DFT results

low-density non-crystalline InGaZnO4 (mass density 5.24 g/cm³), Zn atom (bonded to 4 O; 2.78 Å from the defect) at interstitial H (charge -1; as a hydroxyl; nearest metals Ga at 2.4 Å, Zn at 2.8 Å, In at 2.9 Å, Ga at 3.0 Å and Ga at 3.2 Å) | r2SCAN (remark: not checked against measurements; a learned potential made the glass; it may ionize in a larger cell; metals trap two of the electrons, and in HSE06 such forms are almost never as stable as charge +1; includes a lasting rearrangement of the glass; without the cell's charged background, about 0.2 eV higher per unit of positive charge; with the core hole its sign may differ) | Zn 1s binding energy shift in the initial-state approximation, relative to the Zn mean in the pristine film 0.10 eV | ΔE_B(Zn 1s, initial state) with respect to the same site in the defect-free cell -0.30 eV